1. half-monolayer (2×1) phase of O in triply coordinated sites on Mo(110), surface Mo atom (bonded to 2 O and 10 Mo, and to C of the adsorbate; 1.1 Å below the adsorbate-free surface's top heavy atom; one of 2 alike) beside intact adsorbed tricarbonyl(2,3-dimethylbutadiene)ruthenium, coverage 0.89 per nm²: r2SCAN on r2SCAN+rVV10 geometries (remark: at best metastable, as a reacted form is lower) ground-state partial charge on Mo from Bader analysis 0.72 e, net Bader charge of the core-ionized molybdenum atom, core-hole charge included 0.25 e, peak-to-peak variation of the initial-state molybdenum 3d5/2 shift among like atoms 0.05 eV